First-principles data

vdW-DF2 gives the point defect v$_{Al}$[0] (site 2 of 2) in Al$_6$GaP$_7$ [R3] (28-atom cell) a net spin moment of the cell of 3 μB and a largest spin moment on one atom of 0.267 μB.
TM gives Al$_2$Cu$_2$NiRhHf$_2$ [P$\bar{4}$m2] a density of states within about 0.4 eV of the Fermi level of 0.514 states/eV per atom.
DFT-HSE06 predicts that the (100) surface of Pb2FeTaO6 [I4/m] (5.6 Å film) (remark: not the ground state) has an ionization energy of 5.34 eV.
HISS predicts that Cr$_2$ReO$_6$(001) [P4$_2$/mnm] (9.0 Å film) has an ionization energy of 4.91 eV.
DFT-HSE06 predicts that In$_2$Ni$_2$Ca(100) [I4/mmm] (8.6 Å film) has a computed band gap of 0.00 eV.
HISS+SOC predicts that BiAgSF$_2$(100) [Cmcm] (7.6 Å film) has an ionization energy of 7.33 eV.
M06 gives GaAl$_5$P$_4$As$_2$ [Cm] a computed band gap of 2.85 eV.
DFT-PBEsol gives the (001) surface of Ag4Cu5 [P-1] (11.6 Å film) a density of states within about 0.2 eV of the Fermi level of 0.299 states/eV per atom.